Computed values

Q: What does PET-OMat-S (machine-learned potential) give for Zr12ScAl5N6 [P-62m]?
A: The softest optical mode frequency at q = 0 (negative if unstable) is 65.01 1/cm.

Task: estimate the PBEsol result for GaAlPAs [#156] (biaxial ε<sub>∥</sub> = +1.5%, (0001) plane).
Answer: softest optical mode frequency at q = 0 (negative if unstable) 78.00 1/cm

Q: What does PET-OMat-S (machine-learned potential) give for TaMo<sub>2</sub>Ni [#166]?
A: The softest optical mode frequency at q = 0 (negative if unstable) is -49.64 1/cm.

Task: estimate the SevenNet-l3i5 (machine-learned potential) result for orthorhombic ZnAu2GeS2Se2 [#42].
Answer: softest optical mode frequency at q = 0 (negative if unstable) -40.84 1/cm

Q: What does EAM (force field) give for Fe3Pt2Pd3 [P-4m2]?
A: The softest optical mode frequency at q = 0 (negative if unstable) is 89.92 1/cm.

Task: estimate the HSE06+D3(BJ) result for C4Cl3CoO4Ge [R3] (at 1.5 GPa).
Answer: softest optical mode frequency at q = 0 (negative if unstable) 69.70 1/cm

Q: What does PBEsol give for USnS [P4/nmm]?
A: The softest optical mode frequency at q = 0 (negative if unstable) is 62.48 1/cm.

Task: estimate the PBEsol result for Mg<sub>3</sub>LiAg<sub>2</sub> [#123].
Answer: softest optical mode frequency at q = 0 (negative if unstable) 79.79 1/cm, R(589 nm) 66.09 %, refractive index at 589 nm 2.344, optical constant k at λ = 589 nm 4.058, refractive index at 193 nm 0.479 and optical constant k at λ = 193 nm 1.236